BeCd3S2Se2 (R3m) (-0.5% biaxial strain in the (10-10) plane) was studied in BEEF-vdW, where its energy relative to the unstrained cell equals 0.402 meV/atom and its mean in-plane stress, positive in tension equals -0.399 GPa.
hexagonal AgCu₅ (P6̄2m) was studied in PBEsol, where its resistivity times mean free path, ρλ (in the basal plane) equals 7.081 10⁻¹⁶ Ω m², its resistivity times mean free path, ρλ (along c) equals 7.778 10⁻¹⁶ Ω m², its Poisson's ratio (Hill average) equals 0.352, its longitudinal speed of sound in a polycrystal equals 4.821 km/s, its transverse speed of sound in a polycrystal equals 2.304 km/s and its elastic Debye temperature equals 334.3 K.
Within SOGGA, orthorhombic AlGaRu (Pmmm) is found to have a density of states within about 0.2 eV of the Fermi level of 0.360 states/eV per atom, a mean Fermi velocity of 8.182 10⁵ m/s, a shear modulus (Hill average) of 77.02 GPa, a Young's modulus (Hill average) of 197.0 GPa, a Drude plasma energy (mean over directions) of 6.558 eV and a resistivity times mean free path, ρλ (mean over directions) of 10.04 10⁻¹⁶ Ω m².
Within LDA, tetragonal AuHfTa (P4/nmm) is found to have a density of states within about 0.2 eV of the Fermi level of 0.754 states/eV per atom.
Within HSE06+D3(BJ), trigonal elemental selenium (Se) (P3₂21) is found to have a theoretical band gap of 1.95 eV. In the lab, Se (trigonal) shows a band gap of 1.8 eV (300 K, direct).
Within r2SCAN, Ta3Mo (Immm) is found to have a volume of 17.4 Å³/atom.
Within PBEsol, ZrTa2Rh9 (P-3m1) (remark: without LO-TO splitting) is found to have a highest zone-center phonon of 255 cm-1.
orthorhombic AlGeSiTi₂ (Imm2) (same cell size and shape as Hf₂AlSiGe) was studied in PBEsol, where its theoretical band gap equals 0.00 eV.
cubic barium hexafluoropalladate(IV) (BaPdF₆) (Fm3̄m) was studied in LDA (VWN) (remark: doubtful), where its electron effective mass equals 1.22 m_e.
Within PBEsol, monoclinic Ag₄CaSr₅Zn₂ (C2/m) (at a pressure of 4 GPa) is found to have a density of states within about 0.4 eV of the Fermi level of 0.694 states/eV per atom.
Within r2SCAN, rhombohedral AsBiCaO₆Sr (R3) is found to have an electron effective mass of 0.49 m_e.
tetragonal BaGe₂Mg₄Si (P4/mmm) was studied in SevenNet-l3i5 (machine-learned potential), where its lowest optical phonon at the zone centre (negative if imaginary) equals 70.82 cm⁻¹.